According to DFT (r2SCAN), Ca3Ag3In8 intermetallic in Immm has a shortest Ag–In distance of 2.87 Å, a shortest In–In distance of 2.88 Å, a shortest Ca–Ag distance of 3.25 Å and a shortest Ca–In distance of 3.38 Å. At the DFT (r2SCAN) level, Cr3Fe in Cmmm shows a shortest Cr–Fe distance of 2.53 Å and a shortest Cr–Cr distance of 2.57 Å. At the DFT (r2SCAN) level, CaPd6Ag5 in Immm shows a shortest Pd–Ag distance of 2.77 Å and a shortest Ca–Pd distance of 2.86 Å. According to DFT (r2SCAN), SrCu2P2 (strontium copper phosphide) in P4/nmm has a shortest Cu–P distance of 2.39 Å and a shortest Sr–P distance of 3.16 Å. At the DFT (r2SCAN) level, Li2PaF6 (lithium protactinium fluoride) in P-31m shows a shortest Li–F distance of 2.00 Å and a shortest Pa–F distance of 2.21 Å. According to DFT (r2SCAN), Ba3InSi (barium indium silicide) in C2/m has a shortest Si–Si distance of 2.54 Å, a shortest Ba–Si distance of 3.35 Å and a shortest Ba–In distance of 3.59 Å. At the DFT (r2SCAN) level, NpTaO6 in C2/m shows a shortest Ta–O distance of 1.97 Å and a shortest Np–O distance of 2.00 Å. According to r²SCAN+rVV10, C8H12FeKN8 in C2/c has a shortest N–H distance of 1.02 Å, a shortest C–H distance of 1.09 Å, a shortest C–N distance of 1.16 Å, a shortest Fe–C distance of 1.91 Å and a shortest K–N distance of 2.82 Å. According to DFT (r2SCAN), Li3CdSi (lithium cadmium silicide) in Cmcm has a shortest Li–Li distance of 2.62 Å, a shortest Cd–Si distance of 2.68 Å and a shortest Li–Si distance of 2.68 Å. At the DFT (r2SCAN) level, CuGaSe2 in P3m1 shows a shortest Ga–Se distance of 2.34 Å and a shortest Cu–Se distance of 2.37 Å. At the DFT (r2SCAN) level, Y2Cu3AgGe4 (yttrium copper silver germanide) in P-4m2 shows a shortest Cu–Ge distance of 2.33 Å, a shortest Ag–Ge distance of 2.54 Å and a shortest Y–Ge distance of 3.12 Å. According to DFT (r2SCAN), BaNb2O6 in P4/m has a shortest Nb–O distance of 1.89 Å and a shortest Ba–O distance of 2.80 Å. At the r²SCAN+U level, RbPuVCl6 in P-31c shows a shortest V–Cl distance of 2.52 Å, a shortest Pu–Cl distance of 2.74 Å and a shortest Rb–Cl distance of 3.30 Å. According to r²SCAN+rVV10, BaCaHgCl6 in P-31c has a shortest Hg–Cl distance of 2.68 Å, a shortest Ca–Cl distance of 2.72 Å and a shortest Ba–Cl distance of 3.07 Å. At the DFT (r2SCAN) level, Y3Fe4Si4 (yttrium iron silicide) in I-43m shows a shortest Fe–Si distance of 2.25 Å and a shortest Y–Si distance of 2.96 Å. At the DFT (r2SCAN) level, Li4InOsO6 (lithium indium osmium oxide) in C2 shows a shortest Os–O distance of 1.97 Å, a shortest Li–O distance of 2.03 Å and a shortest In–O distance of 2.16 Å.